{"compound": "a shorted capacitor of polar (Pca21) Hf0.5Zr0.5O2 (001) between Ti-ended TiN(111) electrodes", "system": "8 cation planes thick, ordered alloy, rock-salt TiN strained to fit the film, abrupt single-domain model, polarization counted from cubic fluorite, with Mo in place of the metal of the electrode's first plane at its top interface, polarized away from the top interface, at the interface that the polarization points away from", "method": "r²SCAN+rVV10", "remark": "not checked against measurements; the film became distorted at an interface", "N_contacts/A for Hf(film)–Mo(electrode) [per nm²]": 11.4, "shortest contact distance between film Hf and electrode Mo atoms [Å]": 2.91, "average Hf(film)–Mo(electrode) contact distance [Å]": 3.29}